Computed values

| formula | space group | system | method | remark | formation enthalpy [eV per atom] |
|---|---|---|---|---|---|
| TiPdAl | P63/mmc | - | LAK | - | -0.59 |
| CaMg2AsP | P3m1 | 3 + 3 superlattice | DFT (PBEsol) | - | -0.95 |
| Hf3MoN4 | Pmm2 | - | PET-OMAD-S (machine-learned potential) | - | -1.53 |
| Zr5Li | P4/mmm | - | MS-PBEl | - | 0.10 |
| BaHfS3 | R-3c | - | WC | doubtful: it includes the strain energy of another functional's geometry | -1.90 |
| Hf3In2Al | P4/mmm | - | rev-vdW-DF2 | doubtful: it includes the strain energy of another functional's geometry | -0.23 |
| BaSr3Mg2P4 | Cm | - | r2SCAN meta-GGA | - | -1.21 |
| Ca3Ag | Pm-3m | - | vdW-DF3-opt1 | - | -0.07 |
| ZrMoN2 | P-6 | - | r2SCAN+SOC | - | -1.17 |
| ordered Ba0.5Sr0.5Au2 | P6/mmm | - | r2SCAN meta-GGA | - | -0.81 |
| LaIrCo2 | C2/m | - | r2SCAN meta-GGA | - | -0.23 |
| YNbP2 | R-3m | - | DFT-LDA | - | -1.24 |